crystal, symmetry, system, method, result
tetragonal SrMgGe, P4/nmm, T/K = 600, r2SCAN meta-GGA, phonon thermal conductivity along the a axis 2.4 W/m-K; b-axis lattice thermal conductivity 2.4 W/m-K; LTC along the c-axis 1.9 W/m-K
tetragonal ThNBr (thorium nitride bromide), P4/nmm, T/K = 300, r2SCAN+rVV10, "median vg (heat carriers, highest-κ direction) 2.0 km/s; median lifetime of phonons carrying heat along the best-conducting direction 11 ps"